Calculated properties

Lu7Pt3 in P63mc, neutral Pt vacancy by r2SCAN => change in net magnetic moment per vacancy -0.30 Bohr magnetons